Computed values

[r2SCAN + T-matrix and Boltzmann transport] indium gallium zinc oxide (ZnInGaO₄) [R3m], magnesium-for-indium substitution (MgIn), ordered model, charge +1, no free-carrier scattering, 1e20 defects/cm³, averaged over directions (remark: this method missed its lab check on dopants that give free carriers; the defect's scattering is probably a little low; the real, disordered material conducts heat much less well; probably a little high, from the phonon mesh): lattice thermal conductivity suppression (1 − κL/κL,0) at 300 K = 25 %, Δ(1/κ) at 300 K = 14 m K/kW
[PBEsol (partly with r2SCAN force constants) + T-matrix and Boltzmann transport] carbon (C) [Fd3̄m], sodium in an interstitial position (Naᵢ), charge +1, no free-carrier scattering, 1e20 defects/cm³ (remark: the same calculation in r2SCAN missed its lab check on dopants that give free carriers; from a small supercell, whose images affect the defect strongly): lattice thermal conductivity suppression (1 − κL/κL,0) at 300 K = 75 %, Δ(1/κ) at 300 K = 1.3 m K/kW
[HSE06 (partly with r2SCAN force constants) + T-matrix and Boltzmann transport] 4H-silicon carbide, iron in an interstitial position (Feᵢ), 4H polytype, neutral, 2 unpaired electrons, 1e20 defects/cm³, averaged over directions (remark: the same calculation in r2SCAN missed its lab check; leaves out scattering by the defect's spin or reorientation; from a small supercell, whose images affect the defect strongly): lattice thermal conductivity suppression (1 − κL/κL,0) at 300 K = 68 %, Δ(1/κ) at 300 K = 4.5 m K/kW
[r2SCAN + T-matrix and Boltzmann transport] cubic indium phosphide [F4̄3m], tantalum-for-indium substitution (TaIn), charge +2, no free-carrier scattering, 1e20 defects/cm³ (remark: this method missed its lab check on dopants that give free carriers; the defect's scattering is probably a little low): lattice thermal conductivity suppression (1 − κL/κL,0) at 300 K = 62 %, Δ(1/κ) at 300 K = 25 m K/kW
[PBEsol (partly with r2SCAN force constants) + T-matrix and Boltzmann transport] alpha-gallium(III) oxide, O vacancy, neutral, 1e20 defects/cm³, averaged over directions (remark: the same calculation in r2SCAN missed its lab check; may not be converged in the phonon mesh; the change in the bonds probably reaches beyond the atoms calculated; a lower structure may have been missed; this charge state may not be the stable one): lattice thermal conductivity suppression (1 − κL/κL,0) at 300 K = 12 %, Δ(1/κ) at 300 K = 8.6 m K/kW
[PBEsol (partly with r2SCAN force constants) + T-matrix and Boltzmann transport] cubic gallium arsenide, copper-for-gallium substitution (CuGa), charge -2, no free-carrier scattering, 1e20 defects/cm³ (remark: the same calculation in r2SCAN missed its lab check on dopants that give free carriers; the defect's scattering is probably a little low; the change in the bonds probably reaches beyond the atoms calculated): lattice thermal conductivity suppression (1 − κL/κL,0) at 300 K = 16 %, Δ(1/κ) at 300 K = 5.3 m K/kW
[HSE06 (partly with r2SCAN force constants) + T-matrix and Boltzmann transport] MgO [Fm-3m], interstitial As, charge +3, no free-carrier scattering, 1e20 defects/cm³ (remark: the same calculation in r2SCAN missed its lab check on dopants that give free carriers; the defect's scattering is probably a little low): lattice thermal conductivity suppression (1 − κL/κL,0) at 300 K = 47 %, Δ(1/κ) at 300 K = 16 m K/kW
[HSE06 (partly with r2SCAN force constants) + T-matrix and Boltzmann transport] c-boron phosphide, oxygen in an interstitial position (Oᵢ), neutral, 1e20 defects/cm³ (remark: the same calculation in r2SCAN missed its lab check; from a small supercell, whose images affect the defect strongly): lattice thermal conductivity suppression (1 − κL/κL,0) at 300 K = 54 %, Δ(1/κ) at 300 K = 2.2 m K/kW
[HSE06 (partly with r2SCAN force constants) + T-matrix and Boltzmann transport] wurtzite GaN [P63mc], interstitial Mg, charge +2, no free-carrier scattering, 1e20 defects/cm³, averaged over directions (remark: the same calculation in r2SCAN missed its lab check on dopants that give free carriers; the defect's scattering is probably a little low): lattice thermal conductivity suppression (1 − κL/κL,0) at 300 K = 48 %, Δ(1/κ) at 300 K = 3.8 m K/kW
[r2SCAN + T-matrix and Boltzmann transport] bixbyite indium(III) oxide [Ia3̄], strontium-for-indium substitution (SrIn), S6-symmetric In site, charge -1, no free-carrier scattering, 1e20 defects/cm³ (remark: this method missed its lab check on dopants that give free carriers; the defect's scattering is probably a little low): lattice thermal conductivity suppression (1 − κL/κL,0) at 300 K = 9.7 %, Δ(1/κ) at 300 K = 8.0 m K/kW
[HSE06 (partly with r2SCAN force constants) + T-matrix and Boltzmann transport] diamond cubic silicon [Fd3̄m], substitutional ruthenium impurity (RuSi), neutral, 1e20 defects/cm³ (remark: the same calculation in r2SCAN missed its lab check; from a small supercell, whose images affect the defect strongly): lattice thermal conductivity suppression (1 − κL/κL,0) at 300 K = 52 %, Δ(1/κ) at 300 K = 6.3 m K/kW
[HSE06 (partly with r2SCAN force constants) + T-matrix and Boltzmann transport] BN [F-43m], C on B's site, neutral, 1 unpaired electron, 1e20 defects/cm³ (remark: the same calculation in r2SCAN missed its lab check; leaves out scattering by the defect's spin or reorientation): lattice thermal conductivity suppression (1 − κL/κL,0) at 300 K = 29 %, Δ(1/κ) at 300 K = 0.46 m K/kW
[HSE06 (partly with r2SCAN force constants) + T-matrix and Boltzmann transport] wurtzite aluminum nitride [P6₃mc], oxygen-for-nitrogen substitution (ON), charge -1, O relaxed off the site, no free-carrier scattering, 1e20 defects/cm³, averaged over directions (remark: the same calculation in r2SCAN missed its lab check on dopants that give free carriers; the defect's scattering is probably a little low): lattice thermal conductivity suppression (1 − κL/κL,0) at 300 K = 66 %, Δ(1/κ) at 300 K = 5.8 m K/kW